First-principles data

[r2SCAN with a full core hole] amorphous InGaZnO4, O atom (neighbours Zn at 1.89 Å (which has 4 O), Ga at 1.92 Å (4 O), Ga at 2.09 Å (6 O), In at 2.18 Å (6 O)), defect-free, quenched sample 6, 1 eV broadening, energy scale calibrated to ZnO's measured peak (remark: such values missed their lab check; a learned potential made the glass): X-ray absorption onset E_onset at the O K edge (0.25 Mb criterion) = 532.93 eV, center of mass of the O K-edge XAS spectrum between 528 and 548 eV = 538.76 eV, 1st peak energy in O K-XANES (of 4 peaks) = 534.9 eV, absorption peak position E_peak at the O K edge (peak 2 of 4) = 538.6 eV, energy of the 3rd of 4 peaks in the O K-edge XAS spectrum = 541.1 eV, E_peak (O K-edge XAS, peak 4 of 4) = 546.4 eV